First-principles data

According to SevenNet-l3i5 (machine-learned potential), orthorhombic O4SiSn (space group Cmmm) has a lowest optical phonon at the zone centre (negative if imaginary) of 145.7 cm⁻¹.
According to SCC-DFTB (tight binding), lonsdaleite silicon ((0001) biaxial strain, ε = -0.75%) has a lowest optical phonon at the zone centre (negative if imaginary) of 125.1 cm⁻¹.
At the SevenNet-0 (machine-learned potential) level, monoclinic CoNi2PtSi4 (space group Pm) (remark: doubtful: it relaxed to a cell whose proportions differ from the given one's by over 8%) shows a lowest optical phonon at the zone centre (negative if imaginary) of 91.26 cm⁻¹.
According to MACE-MPA-0 (machine-learned potential), KTi2CP (space group P4mm) (-2.25% biaxial strain in the (110) plane, other dimensions held) has a lowest optical phonon at the zone centre (negative if imaginary) of 93.76 cm⁻¹.
At the PBEsol level, trigonal Al2As6B3Ga (space group P3m1) shows a lowest optical phonon at the zone centre (negative if imaginary) of 42.74 cm⁻¹.
At the PBE+D3(BJ) level, Ga4TeSe2S (space group P3m1) shows a lowest optical phonon at the zone centre (negative if imaginary) of 15.72 cm⁻¹.
According to PBE, orthorhombic Al2Sn (space group Pnnm) has a lowest optical phonon at the zone centre (negative if imaginary) of -52.14 cm⁻¹.
According to PBEsol, wurtzite indium nitride (space group P63mc) ((11-20) biaxial strain, ε = -1%) has a lowest optical phonon at the zone centre (negative if imaginary) of 82.40 cm⁻¹.
According to PBE, rhombohedral HgS2Zn (space group R3m) (external pressure of 6 GPa) has a lowest optical phonon at the zone centre (negative if imaginary) of 28.19 cm⁻¹.
According to PBEsol, a sheet of SnPtSe4 (-1% biaxial strain in its plane) has a lowest optical phonon at the zone centre (negative if imaginary) of 78.49 cm⁻¹.
At the PBE level, tetragonal strontium carbide (+1% strain applied along the [001] axis) shows a lowest optical phonon at the zone centre (negative if imaginary) of 187.5 cm⁻¹.
At the PET-OMat-S (machine-learned potential) level, Mn3Co2Ni (space group Cmmm) shows a lowest optical phonon at the zone centre (negative if imaginary) of 130.4 cm⁻¹.
At the MEAM (force field) level, monoclinic Cu4Ni3 (space group C2/m) shows a lowest optical phonon at the zone centre (negative if imaginary) of 116.9 cm⁻¹.
According to rev-vdW-DF2, hexagonal C2SiSn (space group P-6m2) has a lowest optical phonon at the zone centre (negative if imaginary) of -187.0 cm⁻¹.
According to WC, rhombohedral germanium telluride ((0001) biaxial strain, ε = +1.5%) has a lowest optical phonon at the zone centre (negative if imaginary) of 63.84 cm⁻¹.
According to PET-MAD-S 1.6 (machine-learned potential), orthorhombic HfMo2W2Zr (space group Imm2) has a lowest optical phonon at the zone centre (negative if imaginary) of 125.8 cm⁻¹.
At the PBEsol level, cubic AlGa3N4 (space group P-43m) (+0.5% strain applied along the [111] axis) shows a lowest optical phonon at the zone centre (negative if imaginary) of 188.8 cm⁻¹, a mean electronic relative permittivity of 5.529, a long-wavelength refractive index (mean over directions) of 2.351 and a birefringence (extraordinary less ordinary index) of 0.008.
According to PBE, cubic AgGa2Li (space group Fm-3m) has a lowest optical phonon at the zone centre (negative if imaginary) of 113.1 cm⁻¹.
At the PBEsol level, orthorhombic As2Cu3I2Ta (space group Cmm2) (external pressure of 3 GPa) shows a lowest optical phonon at the zone centre (negative if imaginary) of 50.69 cm⁻¹.
At the MACE-MPA-0 (machine-learned potential) level, Co3Pt2Si10 (space group C2/m) shows a lowest optical phonon at the zone centre (negative if imaginary) of 39.50 cm⁻¹.
According to EAM (force field), tetragonal CuTa (space group P4/nmm) (remark: doubtful: it relaxed to a cell whose proportions differ from the given one's by over 8%) has a lowest optical phonon at the zone centre (negative if imaginary) of 112.1 cm⁻¹.
At the PET-OMAD-S (machine-learned potential) level, tetragonal Pb3S5SnZn (space group I4mm) shows a lowest optical phonon at the zone centre (negative if imaginary) of -140.9 cm⁻¹.
According to GFN1-xTB (tight binding), tetragonal Ge3Si2Sn (space group I-4m2) ((001) biaxial strain, ε∥ = +1.5%, ε⊥ = 0) has a lowest optical phonon at the zone centre (negative if imaginary) of 51.68 cm⁻¹.
At the PBEsol level, tetragonal Si3Sn (space group P-4m2) (using the GeSi3 cell parameters) shows a lowest optical phonon at the zone centre (negative if imaginary) of 35.51 cm⁻¹.
According to PBE, cubic aluminum antimonide (AlSb) (space group F-43m) ((001) biaxial strain, ε = -1.2%) has a lowest optical phonon at the zone centre (negative if imaginary) of 308.5 cm⁻¹.
According to PET-OMAD-S (machine-learned potential), SrTaP2Cl (space group Ima2) has a lowest optical phonon at the zone centre (negative if imaginary) of -32.41 cm⁻¹.
At the PBEsol level, CsNa3S2 (space group C2/m) shows a lowest optical phonon at the zone centre (negative if imaginary) of 20.08 cm⁻¹ and a mean electronic relative permittivity of 3.701.
At the MACE-MPA-0 (machine-learned potential) level, tetragonal Ba3HfO9Pb2 (space group P4/mmm) shows a lowest optical phonon at the zone centre (negative if imaginary) of 49.47 cm⁻¹.
According to r2SCAN, hexagonal tungsten mononitride (space group P-6m2) (+3.6% strain applied along the [1-100] axis) has a lowest optical phonon at the zone centre (negative if imaginary) of 430.0 cm⁻¹.
At the r2SCAN level, tetragonal AlIrRuTi (space group P4mm) ((110) biaxial strain, ε = +3.6%) shows a lowest optical phonon at the zone centre (negative if imaginary) of 115.7 cm⁻¹.
At the PET-OMat-S (machine-learned potential) level, hexagonal Mn2SeTe (space group P-6m2) shows a lowest optical phonon at the zone centre (negative if imaginary) of 108.6 cm⁻¹.
At the PBEsol level, tetragonal GaInN2 (space group P-4m2) (shear strain of +5.4% between the [110] and [001] directions) shows a lowest optical phonon at the zone centre (negative if imaginary) of 145.6 cm⁻¹.